MACE-MPA-0 (machine-learned potential) gives a neutral carbon vacancy defect in Ti2CN (space group P4/mmm) (32-atom cell, from the pure elements) an E_f of 0.98 eV.
r²SCAN+rVV10 predicts that neutral antisite zirconium on the niobium sublattice in ZrTiNbN3 (space group Imm2) (30-atom cell, from the pure elements) has an E_f of -1.51 eV.